First-principles data

When silver magnesium tin telluride (Ag2MgSnTe4) [No. 82] is calculated with r²SCAN+rVV10, the mean force-constant self-term for Ag is 50 N/m, the mean force-constant self-term for Mg is 81 N/m, the mean force-constant self-term for Sn is 147 N/m and the mean force-constant self-term for Te is 103 N/m. When paratellurite (TeO2) is calculated with r2SCAN meta-GGA, the mean force-constant self-term for Te is 393 N/m and the mean force-constant self-term for O is 188 N/m. We ran r²SCAN+rVV10 on ruthenium bromide (RuBr3) [No. 193] and found that its mean force-constant self-term for Ru is 229 N/m and its mean force-constant self-term for Br is 103 N/m. We ran r2SCAN meta-GGA on Dy4Rh7Ge6 [Im-3m] and found that its mean force-constant self-term for Dy is 124 N/m, its mean force-constant self-term for Rh is 168 N/m and its mean force-constant self-term for Ge is 155 N/m. We ran r2SCAN meta-GGA on calcium bismuth gallium oxide (Ca2BiGaO6) [No. 14] and found that its mean force-constant self-term for Ca is 127 N/m, its mean force-constant self-term for Bi is 483 N/m, its mean force-constant self-term for Ga is 220 N/m and its mean force-constant self-term for O is 169 N/m. We ran r²SCAN+rVV10 on B1 SrTe and found that its mean force-constant self-term for Sr is 63 N/m and its mean force-constant self-term for Te is 67 N/m. We ran r2SCAN meta-GGA on IrAsS [Pca21] and found that its mean force-constant self-term for Ir is 336 N/m, its mean force-constant self-term for As is 275 N/m and its mean force-constant self-term for S is 232 N/m. When La2AgP2O [No. 12] is calculated with r2SCAN meta-GGA, the mean force-constant self-term for La is 134 N/m, the mean force-constant self-term for Ag is 92 N/m, the mean force-constant self-term for P is 123 N/m and the mean force-constant self-term for O is 105 N/m. When scandium copper germanide (ScCuGe) [No. 189] is calculated with r2SCAN meta-GGA, the mean force-constant self-term for Sc is 129 N/m, the mean force-constant self-term for Cu is 79 N/m and the mean force-constant self-term for Ge is 153 N/m. When thallium gadolinium telluride (TlGdTe2) [No. 166] is calculated with r²SCAN+rVV10, the mean force-constant self-term for Tl is 25 N/m, the mean force-constant self-term for Gd is 94 N/m and the mean force-constant self-term for Te is 70 N/m. We ran r2SCAN meta-GGA on Sm(SO4)(OH) [No. 14] and found that its mean force-constant self-term for Sm is 208 N/m, its mean force-constant self-term for H is 278 N/m, its mean force-constant self-term for S is 1259 N/m and its mean force-constant self-term for O is 374 N/m. When KNaEuTaO5 [No. 129] is calculated with r2SCAN meta-GGA, the mean force-constant self-term for K is 32 N/m, the mean force-constant self-term for Na is 82 N/m, the mean force-constant self-term for Eu is 192 N/m, the mean force-constant self-term for Ta is 678 N/m and the mean force-constant self-term for O is 201 N/m. When La2(CN2)3 [No. 12] is calculated with r2SCAN meta-GGA, the mean force-constant self-term for La is 168 N/m, the mean force-constant self-term for C is 865 N/m and the mean force-constant self-term for N is 483 N/m. When aluminum niobium oxide (AlNbO4) [No. 109] is calculated with r2SCAN meta-GGA, the mean force-constant self-term for Al is 258 N/m, the mean force-constant self-term for Nb is 467 N/m and the mean force-constant self-term for O is 244 N/m. We ran r²SCAN+U on barium calcium iron fluoride (BaCaFeF7) [No. 13] and found that its mean force-constant self-term for Ba is 87 N/m, its mean force-constant self-term for Ca is 140 N/m, its mean force-constant self-term for Fe is 362 N/m and its mean force-constant self-term for F is 103 N/m. When C10H6CaN4O4 [I41/amd] is calculated with r²SCAN+rVV10, the mean force-constant self-term for Ca is 132 N/m, the mean force-constant self-term for C is 824 N/m, the mean force-constant self-term for O is 423 N/m, the mean force-constant self-term for N is 614 N/m and the mean force-constant self-term for H is 231 N/m.